Computed values

compound	system	functional	remark	optical effective mass for E ∥ c (pure host, rigid bands, equal electron count) [m0]	basal-plane (⊥ c) electron conductivity mass of the pristine host under equivalent rigid-band n-type doping [m0]
rutile GeO2:Cl (P42/mnm) with Cl_O on 3.12% of O sites, 2.2×10²¹ cm⁻³	periodic dopants in charge state q = 0, undoped lattice parameters from r2SCAN, w/o SOC	LAK on r2SCAN geometries	the same calculation in HSE06 missed its lab check	0.488	0.592
La-doped ZnO (P63mc, 1.39% of Zn sites substituted, 5.9×10²⁰ cm⁻³)	periodic dopants in charge state q = 0, undoped lattice parameters from r2SCAN, w/o SOC	TASK on r2SCAN geometries	the same calculation in HSE06 missed its lab check	0.386	0.404
heavily Cl-doped γ-InSe (R3m), [Cl] = 1.1×10²¹ cm⁻³ (6.25% of Se sites)	layered bulk crystal, neutral dopants repeated periodically, site touching 3 In in the upper half of its layer along z, lattice constants of the undoped crystal (r2SCAN+rVV10), SOC excluded	r2SCAN on r2SCAN+rVV10 geometries	the same calculation in HSE06 missed its lab check	0.401	0.405
As-doped ZnO (P63mc, 1.39% of Zn sites substituted, 5.9×10²⁰ cm⁻³)	neutral dopants repeated periodically, r2SCAN lattice constants of the undoped host, site symmetry m (C_s), SOC neglected	TASK on r2SCAN geometries	the same calculation in HSE06 missed its lab check; another form is close in energy, and other methods may prefer it	0.386	0.404